Calculated properties

[r²SCAN] ordered Sn0.1875Ge0.75Si0.0625 in P3m1: mean atomic volume = 24.8 Å³/atom
[r²SCAN] Lu3NiGa2Al3 in P-62m: mean atomic volume = 18.3 Å³/atom
[HSE06] Al5Sc4Mg in P4/mmm, +3% isotropic strain within the (001) plane: mean atomic volume = 19.1 Å³/atom
[HSE06] CoW5 in Cmmm, under uniaxial strain of -2.25% in the [100] direction (remark: doubtful): mean atomic volume = 15.1 Å³/atom
[PBEsol] WZr6Sb2 in P-62m: mean atomic volume = 21.4 Å³/atom
[r2SCAN+rVV10] TiMo2Se3Te3 in P3m1: mean atomic volume = 23.4 Å³/atom
[PBEsol] Cr5Ge in Cmmm: mean atomic volume = 11.5 Å³/atom
[r²SCAN] wurtzite tin monocarbide: mean atomic volume = 16.1 Å³/atom